Simulation summary

MnFeGe in P6₃/mmc, under an applied pressure of 3 GPa
functional: PBEsol
volume per atom: 11.5 A^3/atom